First-principles data

formula	space group	case	theory	remark	D(E) averaged from about 0.4 eV below to about 0.4 eV above EF [states/eV per atom]
Sn4CuPd	Fmmm	neutral Sn-on-Pd antisite (Sn_Pd), periodic cell with 24 atoms	optB88-vdW	doubtful	0.418
Au	Fm-3m	Rh substituting for Au, 1 in 27	r2SCAN	doubtful	0.276
Hf3AlC2 MAX phase	P63/mmc	neutral Hf vacancy (6-fold site), 36-atom cell	v2-sregTM	-	0.279
W3S2	I4/mmm	-	TPSS	-	0.731